{"formula": "loss of the cyclic C(CHCH3)CHCHCHCHCH ligand from adsorbed Mo(cyclo-C(CHCH3)CHCHCHCHCH) to the Mo(110) surface, leaving Mo*", "xc": "harmonic transition-state theory on RPBE//rev-vdW-DF2", "remark": "an adsorbate's ring lies on the surface, and has nearly left its metal; close to its periodic image, so may depend on the cell's size", "log10 of the forward rate coefficient in s⁻¹ at 200 °C": 8.0, "log10 of the forward rate coefficient in s⁻¹ at 300 °C": 8.9, "log10 of the forward rate coefficient in s⁻¹ at 400 °C": 9.6}
{"formula": "cubic strontium titanium trioxide", "case": "palladium substituting for strontium, using elemental reference phases for the atomic chemical potentials", "xc": "HSE", "remark": "a hybrid suits this metal reservoir poorly; not checked against measurements", "E_form (EF at midgap) [eV]": 6.85, "equilibrium charge state for a mid-gap Fermi level [e]": 0.00, "defect formation energy at the valence band maximum (q = +2) [eV]": 4.79, "defect formation energy at the valence band maximum (q = +1) [eV]": 5.74, "defect formation energy at the valence band maximum (q = 0) [eV]": 6.85, "defect formation energy at the valence band maximum (q = -1) [eV]": 9.59}
{"formula": "hexagonal NbSi2 (niobium disilicide)", "sg": "#180", "case": "dissolved Pt, chemical-potential range limited by precipitation of the pure elements or by vacancies forming spontaneously, without other compounds as competing phases", "xc": "r²SCAN", "remark": "this method missed its lab check; this route is in doubt", "activation energy for Nb-vacancy-mediated diffusion at equilibrium under Nb-rich conditions, referenced to the most stable site [eV]": 10.33, "equilibrium activation energy for diffusion by the Nb vacancy mechanism, relative to its most stable site (Si-rich limit) [eV]": 6.85}
{"formula": "Al(CH3)2F* → Al(CH3)F* + CH3* on Al/Co-terminated CoAl(110)", "xc": "r2SCAN+rVV10//rev-vdW-DF2", "remark": "this method puts whole depositions too far uphill; the slab's lower magnetic state isn't used", "reaction energy E_rxn, non-interacting separate adsorbates [eV]": -1.01}
{"formula": "gaseous ScH(OiPr)2⁻", "case": "doublet, anion of: hydridodiisopropoxoscandium", "xc": "ωB97X-D3(BJ)", "q_Hirshfeld(Sc) [e]": 0.08, "Hirshfeld atomic charge of the terminal H on the Sc centre [e]": -0.29, "Hirshfeld charge on each isopropoxo ligand [e]": -0.39, "spin population (Hirshfeld) of the scandium atom": 0.92, "Hirshfeld spin density on the terminal H of the central Sc atom": 0.01, "Hirshfeld spin population on each isopropoxo ligand": 0.04}
{"formula": "amorphous In-Ga-Zn oxide (In:Ga:Zn = 1:1:2)", "case": "Ga atom (bonded to 4 O; 3.23 Å from the defect) at interstitial H (charge +1; as a hydroxyl; nearest metals Ga at 2.5 Å, In at 2.6 Å, In at 2.7 Å, Ga at 2.9 Å and Zn at 3.0 Å)", "xc": "r²SCAN", "remark": "not checked against measurements; a learned potential made the glass; without the cell's charged background, about 0.2 eV higher per unit of positive charge; with the core hole its sign may differ", "initial-state Ga 1s core-level shift (CLS) from the mean Ga binding energy in the defect-free film [eV]": 0.36, "initial-state Ga 1s core-level shift (CLS) from the same atom's binding energy in the pristine structure [eV]": -0.01}
{"formula": "C-type yttrium sesquioxide", "case": "copper substituting for yttrium, charge +2, spin 1, on the Y site with 6 O at a mean 2.28 Å, about C1 symmetry, nucleus: O with 3 Y at 2.30 to 2.36 Å, with the most spin, mean of 2 alike", "xc": "HSE", "remark": "a lower, rearranged state exists", "p-orbital spin population in the atom's PAW sphere [electrons]": 0.682}
{"formula": "amorphous In-Ga-Zn oxide (In:Ga:Zn = 2:3:1)", "case": "O atom (bonded to 3 Ga; to 3 Ga and 1 Zn without the defect; 2.21 Å from the defect) at an O vacancy (charge +2; the missing O was bonded to 3 In and 1 Ga; nearest metals In at 2.4 Å, In at 2.4 Å, In at 2.5 Å, Ga at 2.6 Å and Ga at 2.6 Å)", "xc": "r²SCAN", "remark": "such values missed their lab check; a learned potential made the glass; includes a lasting rearrangement of the glass", "¹⁷O C_Q [MHz]": 5.35, "EFG tensor asymmetry": 0.78}